According to SevenNet-l3i5 (machine-learned potential), Ba3HfSn2O9 in P-3m1 has a stiffness matrix element C44 of 93.31 GPa, a Poisson's ratio from the Hill-averaged bulk and shear moduli of 0.241, a polycrystalline longitudinal sound velocity of 6.078 km s⁻¹, a polycrystalline transverse sound velocity of 3.552 km s⁻¹ and a Debye temperature from elastic wave velocities of 478.5 K.

According to r2SCAN, tetragonal CdSiBi₂ in I-42d (uniaxially strained by -1% along [100]) has an average volume per atom of 34 Å^3/atom.

According to r2SCAN, monoclinic ordered ScCuSTe₀.₅Se₀.₅ in Cm has an average volume per atom of 21 Å^3/atom.

At the PET-MAD-S 1.6 (machine-learned potential) level, tetragonal Cd₄PbS₅ in I4/mmm shows a VRH shear modulus G of 32.85 GPa, an isotropic Young's modulus in the Voigt–Reuss–Hill (VRH) scheme of 85.20 GPa, a stiffness matrix element C11 of 106.6 GPa, a stiffness matrix element C12 of 51.29 GPa, a stiffness matrix element C13 of 46.97 GPa and a stiffness matrix element C33 of 126.6 GPa.